crystal	space group	method	density of states within about 0.4 eV of the Fermi level [states/eV per atom]
ZnCd3Pb2Se6	P4/mmm, no. 123	DFT-r2SCAN	0.125